Computed values

DD-PBE0 on HSE06 geometries run on baddeleyite (O2Zr), aluminum–hafnium defect pair (AlZr–HfZr), spin-1/2 center with charge 0 and roughly C1 symmetry (remark: a lower, rearranged state exists) finished: net spin magnetization summed over all Al sites = -0.01 electrons, net spin magnetization summed over all Hf sites = 0.00 electrons, net spin magnetization summed over all O sites = 1.03 electrons, net spin magnetization summed over all Zr sites = -0.03 electrons
DD-PBE0 on HSE06 geometries run on monoclinic HfO2, aluminum–tungsten defect pair (AlHf–WHf), spin-3/2 center with charge -2 and roughly C1 symmetry finished: net spin magnetization summed over all Al sites = 0.00 electrons, net spin magnetization summed over all Hf sites = 0.11 electrons, net spin magnetization summed over all O sites = 0.63 electrons, net spin magnetization summed over all W sites = 2.26 electrons
HSE06 run on AlN, boron–hafnium defect pair (BAl–HfAl), spin-1/2 center with charge 0 and roughly C1 symmetry finished: net spin magnetization summed over all Al sites = 0.27 electrons, net spin magnetization summed over all B sites = 0.03 electrons, net spin magnetization summed over all Hf sites = 0.40 electrons, net spin magnetization summed over all N sites = 0.29 electrons
HSE06 run on β-Ga2O3, aluminum–iron defect pair (AlGa–FeGa), 0 charge state, spin-5/2, at Ga sites with 6 and 6 O neighbors at average distances of 2.00 and 2.00 Å respectively, near-C1 symmetry finished: net spin magnetization summed over all Al sites = 0.00 electrons, net spin magnetization summed over all Fe sites = 4.31 electrons, net spin magnetization summed over all Ga sites = 0.03 electrons, net spin magnetization summed over all O sites = 0.66 electrons
HSE06 run on alpha-Al2O3 (R-3c), C on O's site next to Si on Al's site, charge +2, spin 1/2, about C1 symmetry finished: net spin magnetization summed over all Al sites = 0.09 electrons, net spin magnetization summed over all C sites = 0.69 electrons, net spin magnetization summed over all O sites = 0.22 electrons, net spin magnetization summed over all Si sites = 0.00 electrons
DD-PBE0 on HSE06 geometries run on h-BN (P63/mmc), Al on B's site next to a vacancy of N, at the measured lattice, charge 0, spin 1/2, about C2 symmetry finished: net spin magnetization summed over all Al sites = 0.12 electrons, net spin magnetization summed over all B sites = 0.75 electrons, net spin magnetization summed over all N sites = 0.13 electrons
PBEsol on HSE06 geometries run on HfO4Zr (Pc, #7), aluminum–gallium defect pair (AlZr–GaHf), spin-1/2 center of approximate C1 symmetry in the -1 charge state, polar o-phase, Hf and Zr ordered on alternate (001) planes (remark: this charge is never the stable one) finished: net spin magnetization summed over all Al sites = -0.01 electrons, net spin magnetization summed over all Ga sites = 0.00 electrons, net spin magnetization summed over all Hf sites = 0.00 electrons, net spin magnetization summed over all O sites = 1.02 electrons, net spin magnetization summed over all Zr sites = -0.01 electrons
HSE06 run on β-Si3N4 (P63/m), Al on Si's site next to Mg on Si's site, charge 0, spin 1/2, about C1 symmetry finished: net spin magnetization summed over all Al sites = 0.00 electrons, net spin magnetization summed over all Mg sites = 0.00 electrons, net spin magnetization summed over all N sites = 1.01 electrons, net spin magnetization summed over all Si sites = -0.01 electrons